Task: estimate the PBEsol ΔSCF on r²SCAN geometries result for the Hf_Si–O_N pair in β-Si3N4 (charge +1, on the N site with 3 Si at 1.73 Å, atom: O with 2 Si at 1.72 to 1.73 Å and 1 Hf at 2.04 Å, part of the defect) (remark: such values missed their lab check).
Answer: O 1s core-level binding energy shift relative to substitutional O on the N site in charge state +1 -0.50 eV